Calculated properties

- ordered Ga0.5Al0.5N in P3m1, neutral Vac_Ga (site 2 of 2), 32-atom cell: DFT (PBEsol) (remark: doubtful: the moment doesn't fit the electron count, so bands are partly filled on this k-mesh) net spin magnetisation per cell 1.413 Bohr magnetons, largest on-site spin moment 0.326 Bohr magnetons
- SnSSe in P3m1, Nb_Sn (next to 6 S), 1 in 8: HSE06 hybrid DFT (remark: doubtful) net spin magnetisation per cell 0.000 Bohr magnetons, largest on-site spin moment 0.000 Bohr magnetons
- ordered AgAl0.5Ga0.5S2 in I-4, neutral Vac_Ga, 32-atom cell: r²SCAN+D4 net spin magnetisation per cell 2.976 Bohr magnetons, largest on-site spin moment 0.245 Bohr magnetons
- GaAl2Sb3 in P3m1, neutral Vac_Sb (next to 1 Al and 3 Ga), 24-atom cell: DFT (PBE) (remark: doubtful) net spin magnetisation per cell 0.327 Bohr magnetons, largest on-site spin moment 0.025 Bohr magnetons
- GeSi2N4 in I-42d, C_N, 1 in 16: DFT (PBE) net spin magnetisation per cell 0.999 Bohr magnetons, largest on-site spin moment 0.354 Bohr magnetons
- ScInSi2O7 in C2, Ga substituting for Si, 1 in 6: r²SCAN+D3(BJ)-ATM net spin magnetisation per cell 1 Bohr magnetons, largest on-site spin moment 0.329 Bohr magnetons
- ordered ZnGe0.5Si0.5N2 in Pc, neutral Vac_Si, 32-atom cell: DFT (PBEsol) net spin magnetisation per cell 1.997 Bohr magnetons, largest on-site spin moment 0.473 Bohr magnetons
- ZnAl2Se4 in I-4, neutral Zn vacancy, 35-atom cell: DFT (PBE) net spin magnetisation per cell 2 Bohr magnetons, largest on-site spin moment 0.190 Bohr magnetons
- LiBeAs in P4/nmm, Se_As, 1 in 8: HSEsol (remark: doubtful) net spin magnetisation per cell 0.500 Bohr magnetons, largest on-site spin moment 0.023 Bohr magnetons
- Na4Li2MnBrCl7 in Pmm2, close pair: DFT (PBE) net spin magnetisation per cell 10 Bohr magnetons, largest on-site spin moment 4.374 Bohr magnetons, pair interaction energy (negative = attractive) 0.017 eV
- CdZnO2 in P3m1, neutral Zn vacancy (site 3 of 3), 36-atom cell: DFT-LDA (remark: doubtful: the moment doesn't fit the electron count, so bands are partly filled on this k-mesh) net spin magnetisation per cell 1.746 Bohr magnetons, largest on-site spin moment 0.291 Bohr magnetons
- ordered CdGe0.5Si0.5O3 in R3, Ga_Si, 1 in 4: r²SCAN+D3(BJ) net spin magnetisation per cell 0.997 Bohr magnetons, largest on-site spin moment 0.071 Bohr magnetons
- AlGaMgO4 in R3m, N substituting for O (next to 1 Ga and 3 Mg), 25% N: SCAN net spin magnetisation per cell 1 Bohr magnetons, largest on-site spin moment 0.733 Bohr magnetons
- Na2CrO4 in Cmcm, neutral Vac_Na (4-fold site), 28-atom cell: r²SCAN+rVV10 net spin magnetisation per cell 1 Bohr magnetons, largest on-site spin moment 0.087 Bohr magnetons
- ordered W0.5Mo0.5S2 in P-6m2, Cl_S (next to 3 W), 1 in 16: PBE+D3(BJ) (remark: doubtful) net spin magnetisation per cell 0.132 Bohr magnetons, largest on-site spin moment 0.029 Bohr magnetons
- α-Ge3N4, neutral N_i, 28-atom cell: PBEsol+D3(BJ) net spin magnetisation per cell 1 Bohr magnetons, largest on-site spin moment 0.726 Bohr magnetons
- HfSSe, neutral Vac_Hf (next to 4 S and 2 Se) in a sheet, 36-atom cell: HSE06 hybrid DFT (remark: doubtful) net spin magnetisation per cell 1.994 Bohr magnetons
- ordered Si0.5Ge0.5 in P-3m1, P_Ge (site 2 of 3), 1 in 24: DFT-LDA (remark: doubtful) net spin magnetisation per cell 0.325 Bohr magnetons, largest on-site spin moment 0.013 Bohr magnetons
- Bi3SbSe6, neutral Vac_Bi (site 2 of 3) in a sheet, 20-atom cell: DFT-LDA (remark: doubtful: the moment doesn't fit the electron count, so bands are partly filled on this k-mesh) net spin magnetisation per cell 0.761 Bohr magnetons, largest on-site spin moment 0.110 Bohr magnetons
- AgHF2 in R-3m, neutral Vac_F, 52-atom cell: DFT (PBE) net spin magnetisation per cell 1 Bohr magnetons, largest on-site spin moment 0.066 Bohr magnetons
- matlockite-type BiOBr, neutral Vac_Br, 24-atom cell: DFT-LDA (remark: doubtful: the moment doesn't fit the electron count, so bands are partly filled on this k-mesh) net spin magnetisation per cell 0.529 Bohr magnetons, largest on-site spin moment 0.097 Bohr magnetons
- FeNiF4 in Cmmm, neutral Vac_F (next to 1 Fe and 2 Ni), 24-atom cell: DFT (PBE) (remark: doubtful: the moment doesn't fit the electron count, so bands are partly filled on this k-mesh) net spin magnetisation per cell 10.13 Bohr magnetons, largest on-site spin moment 3.454 Bohr magnetons
- sillimanite (Al2SiO5), neutral Vac_Si, 32-atom cell: DFT (PBE) net spin magnetisation per cell 4 Bohr magnetons, largest on-site spin moment 0.884 Bohr magnetons
- Sb2S3 in C2/m, Pb_Sb (3-fold site), 1 in 12: HSE06 hybrid DFT (remark: doubtful) net spin magnetisation per cell 1 Bohr magnetons